First-principles data

According to DFT (PBEsol), Sr2Ag (Pnnm) has an atomic volume of 41.5 Å³/atom.
At the r2SCAN+D4 level, KRbAg2O4 (#38) shows an atomic volume of 19.5 Å³/atom.
At the r2SCAN meta-GGA level, SrNbNO2 (P4mm) shows an atomic volume of 14.0 Å³/atom.
According to DFT (PBEsol), ordered Si0.5Ge0.25Sn0.25 (#156) ((10-10)-plane biaxial strain: -3%) has an atomic volume of 22.9 Å³/atom.